{"compound": "Ga16HgMg7Te16Se16", "space_group": "#5", "method": "HSEsol", "energy of formation [eV/atom]": -0.7}